chlorine-passivated silicon (111) surface, reaction GeH4(g) + Cl* → H* + GeH3Cl(g) (exchange with a surface group; the two bonds swap partners) at a surface Si atom, 1.15 nm² simulation cell | HSE06-D3(BJ)//r²SCAN+rVV10 (remark: not checked against measurements) | ΔE_ads before reaction (negative if bound) -0.19 eV | reaction energy from separated reactants to separated products 0.24 eV | reaction energy excluding product desorption (separated reactants to adsorbed products) -0.08 eV | desorption energy of the gaseous product 0.33 eV